| Formula | Symmetry | Case | Theory | Remark | Result |
|---|---|---|---|---|---|
| TiFeSi | Pnma | (010) surface, 5.8 Å film | GGA-PBEsol | - | surface energy 2.93 J/m² |
| Sr2PdAg | #225 | (1 1 0) surface, 5.3 Å thick layer | GGA-PBEsol | doubtful | density of states within about 0.2 eV of the Fermi level 0.568 states/eV per atom |
| HfWC | P31m | - | GGA-PBEsol | - | bulk modulus 262 GPa |
| Sc2RuSn | P4/mmm | (110) surface, 4.5 Å film | r²SCAN+SOC | - | work function 3.74 eV |
| Mg6La2Ge3 | - | (10-10) film, approximately 7 Å thick, indexed in the ordered unit cell, with Pb on the outermost Ge sites | HSE06 | doubtful: this k-mesh is coarse for a metal | work function 3.81 eV |
| ZrNbVGe6 | #3 | - | SG4 | - | volume 15.9 Å³ per atom |
| Mg2Y3 | #123 | (1 0 1) surface, 10.9 Å thick layer | BEEF-vdW | - | work function 3.35 eV |
| RhPt2Zn | #65 | - | HISS | - | density of states within about 0.4 eV of the Fermi level 0.526 states/eV per atom |
| FeCoPt | #107 | (1 1 0) surface, 5.7 Å thick layer | GGA-PBEsol | - | density of states within about 0.2 eV of the Fermi level 1.232 states/eV per atom; spin polarisation near the Fermi level -57.39 %; largest spin moment on one atom 3.021 μB |
| LaAuAs | #194 | (11-20) surface, 6.6 Å thick layer | r²SCAN | - | density of states within about 0.2 eV of the Fermi level 0.542 states/eV per atom |
| MgZn2Te3 | #36 | neutral tellurium-site vacancy (site 3 of 3), 24-atom simulation cell | HSE06 | - | computed widest gap near the Fermi level 1.773 eV; computed gap between filled and empty levels 1.773 eV |
| Cs2Tl3Cl5 | #12 | (0 1 0) surface, 4.6 Å thick layer | HSE06 | - | ionization potential 5.81 eV |